First-principles data

Compound	Theory	Remark	Thermal conductivity at 600 K from Allen-Feldman theory [W/(m K)]
amorphous 68.4SnO₂–26.3ZnO–5.3Ga₂O₃ (mol%)	r²SCAN+rVV10	a learned potential made the glass; this method failed its lab check; its conductivities tend to be low	0.943
amorphous Ge₄₂As₂₇Se₃₁	r²SCAN+rVV10	a learned potential made the glass; this method failed its lab check; its conductivities tend to be low	0.211